First-principles data

When the band of the Si-O stretch of OH bonded to Si (mixed with the bend of OH bonded to Si; motion of the slab's own bonds; 6 modes per cell) at the reacting site before the step O-H* + SiMe3(OMe) → O-SiMe2(OMe)* + CH4 on (101)-oriented alpha-cristobalite SiO₂ with 4.9 Q3 Si-OH surface sites per nm² (lateral cell size 1.6 nm²) is calculated with DFT (PBEsol), the mean internuclear distance r of the bonds taking part in the stretch is 1.641 angstrom.